| formula | space group | functional | result |
|---|---|---|---|
| Sc$_6$GeAs$_2$Se$_3$ | C2/m | r²SCAN | resistivity times mean free path along worst axis 21.9 ×10⁻¹⁶ Ω m² |
| V$_2$CrGe$_6$ | C222 | r²SCAN | resistivity times mean free path along worst axis 36.1 ×10⁻¹⁶ Ω m²; spin polarisation of current -73 % |